DFT results

* Li3Cu3Zn2Al6SeS13 (P1): DFT-r2SCAN crystallographic density D_x 3.08 g/cm3, energy above the convex hull of competing phases 42 meV/atom, atomisation energy per atom 4.06 eV/atom
* platinum digermanide (Fm-3m): DFT-r2SCAN crystallographic density D_x 10.37 g/cm3, energy above the convex hull of competing phases 66 meV/atom, atomisation energy per atom 4.74 eV/atom, Fermi-level density of states 0.37 per eV per atom
* PtSn4 intermetallic (P3_121): DFT-r2SCAN crystallographic density D_x 9.17 g/cm3, energy above the convex hull of competing phases 81 meV/atom, atomisation energy per atom 3.93 eV/atom, Fermi-level density of states 0.26 per eV per atom
* Na26Li2Mg24RhBi25 (P4): r2SCAN+rVV10 crystallographic density D_x 4.96 g/cm3, energy above the convex hull of competing phases 36 meV/atom, atomisation energy per atom 2.36 eV/atom
* barium silver oxide Ba4Ag2O (P2_1/m): DFT-r2SCAN crystallographic density D_x 4.66 g/cm3, energy above the convex hull of competing phases 44 meV/atom, atomisation energy per atom 3.29 eV/atom, Fermi-level density of states 0.50 per eV per atom
* calcium lanthanum gallium oxide CaLaGaO4 (Pnma): DFT-r2SCAN crystallographic density D_x 4.80 g/cm3, energy above the convex hull of competing phases -15 meV/atom, atomisation energy per atom 5.94 eV/atom
* NaAgScInO4 (P21/m): DFT-r2SCAN crystallographic density D_x 5.60 g/cm3, energy above the convex hull of competing phases 27 meV/atom, atomisation energy per atom 4.88 eV/atom
* ordered Sn0.5Ge0.5Se0.5S0.5 (Pmc2_1): optB86b-vdW crystallographic density D_x 5.24 g/cm3, energy above the convex hull of competing phases 30 meV/atom
* KMo3Si6N12 (P-62m): r2SCAN+rVV10 crystallographic density D_x 4.07 g/cm3, energy above the convex hull of competing phases 24 meV/atom, atomisation energy per atom 5.89 eV/atom, Fermi-level density of states 0.16 per eV per atom
* cesium nickel tin telluride CsNi25Sn5Te10 (P4/m): r2SCAN+rVV10 crystallographic density D_x 6.75 g/cm3, energy above the convex hull of competing phases 158 meV/atom, atomisation energy per atom 4.14 eV/atom, Fermi-level density of states 0.49 per eV per atom
* CsSc3Te4 (P-3m1): DFT-r2SCAN crystallographic density D_x 5.20 g/cm3, energy above the convex hull of competing phases 4 meV/atom, atomisation energy per atom 4.13 eV/atom, Fermi-level density of states 0.35 per eV per atom
* AgCdBeAlS4 (Pc): r2SCAN+rVV10 crystallographic density D_x 4.00 g/cm3, energy above the convex hull of competing phases 17 meV/atom, atomisation energy per atom 3.99 eV/atom
* SrCaBN2Cl (Pnma): DFT-r2SCAN crystallographic density D_x 3.07 g/cm3, energy above the convex hull of competing phases -6 meV/atom, atomisation energy per atom 5.23 eV/atom
* KMg2HTe2 (P4/mmm): r2SCAN+rVV10 crystallographic density D_x 3.75 g/cm3, energy above the convex hull of competing phases 41 meV/atom, atomisation energy per atom 2.87 eV/atom
* samarium zirconium sulfide Sm2ZrS5 (Pnma): DFT-r2SCAN crystallographic density D_x 5.43 g/cm3, energy above the convex hull of competing phases -37 meV/atom
* Cs2AgVSe2S2 (Fdd2): DFT-r2SCAN crystallographic density D_x 4.05 g/cm3, atomisation energy per atom 3.60 eV/atom